Calculated properties

formula, symmetry, theory, result
La5U2S12, C2/m, r²SCAN+rVV10, shortest U–S distance 2.59 angstrom; shortest La–S distance 2.81 angstrom
La5ON4, Immm, r2SCAN meta-GGA, reflectivity for light of wavelength 450 nm 20 %; reflectivity for light of wavelength 550 nm 19 %; reflectivity for light of wavelength 633 nm 17 %; reflectivity for light of wavelength 650 nm 16 %
orthorhombic LiVO(PO4)·2H2O, #64, r²SCAN+U, calculated smallest valence-to-conduction band separation at the same k-point 2.40 eV
Y3Cu3Ga8, Immm, r2SCAN meta-GGA, volume-specific absorption cross-section σ_abs/V of a small sphere in H₂O (400–700 nm) 11 μm²/μm³; volume-specific absorption cross-section σ_abs/V of a small sphere in H₂O (700–1350 nm) 3.7 μm²/μm³
tetragonal Pd5Ga2Sn, #140, r2SCAN meta-GGA, Pd-4d N(E_F) per eV per Pd atom 0.23; Ga-4s N(E_F) per eV per Ga atom 0.056; Ga-4p N(E_F) per eV per Ga atom 0.35; Sn-5s N(E_F) per eV per Sn atom 0.074; Sn-5p N(E_F) per eV per Sn atom 0.41
rhombohedral La4Zn3In, #166, r2SCAN meta-GGA, bare intraband plasma frequency ħω_p 3.34 eV; minimum unscreened ħω_p over polarizations 3.14 eV; position of the lowest plasmon resonance 11.70 eV; Q_LSP (−ε′/ε″) at 633 nm 0.16; solar energy absorption of an opaque layer 39 %; luminous transmittance T_lum for a 10 nm thin film 21 %
triclinic TlCu2SnCl8, #2, r²SCAN+U+rVV10, formation energy -0.96 eV per atom
Y2Ir2Ga, Immm, r2SCAN meta-GGA, real part of the relative permittivity at 633 nm -0.38; Im(ε) at 633 nm 11